Calculated properties

1. C40 tungsten disilicide: rSCAN (remark: doubtful: it includes the strain energy of another functional's geometry) energy per atom referenced to the MoSi₂-type structure 61.25 meV per atom